First-principles data

r2SCAN run on HfCu5Zn7 (Imm2) finished: shortest Cu–Cu distance = 2.42 angstrom, closest Cu–Zn contact distance = 2.45 angstrom, closest Hf–Zn contact distance = 2.88 angstrom
r2SCAN run on Ti₈Si₂C₃N₃ (P3̄m1, no. 164) finished: Im ε_inter at ħω = 0.5 eV = 74, Im ε_inter at ħω = 0.75 eV = 53, Im ε_inter at ħω = 1 eV = 39, Im ε_inter at ħω = 1.25 eV = 32, Im ε_inter at ħω = 1.5 eV = 29, Im ε_inter at ħω = 2 eV = 24
r2SCAN run on La₂MgAu₃Ge₄ (P4̄m2, no. 115) finished: number of electrons in occupied 5d states per La atom = 2.1, occupied La 5d band centre relative to E_F = -2.80 eV, number of electrons in occupied 4f states per La atom = 0.2, occupied La 4f band centre relative to E_F = -1.82 eV, number of electrons in occupied 5d states per Au atom = 9.5, occupied Au 5d band centre relative to E_F = -5.51 eV
r2SCAN run on TiCu2Ga3 (Cmmm) finished: second-order elastic constant C44 = 68.4 GPa, second-order elastic constant C55 = 71.2 GPa, second-order elastic constant C66 = 72.5 GPa
r2SCAN run on Sc₂FePd (P4/mmm, no. 123) finished: D_calc = 6.13 g/cc
r2SCAN run on CrFe₃Ni₁₂ (P4/mmm, no. 123) finished: net spin moment = 1.27 μ_B/atom
r2SCAN run on antifluorite Ca₂Sn finished: band gap pressure coefficient = -13.4 meV/GPa, calculated ∂E_g/∂(ln V) = 0.45 eV, calculated direct band gap deformation potential ∂E_g,dir/∂ln V = 1.04 eV, K = 33.2 GPa
r2SCAN run on V₅MoAl₂ (P4̄m2, no. 115) finished: shortest V–V distance = 2.37 angstrom, closest V–Mo contact distance = 2.40 angstrom, closest V–Al contact distance = 2.68 angstrom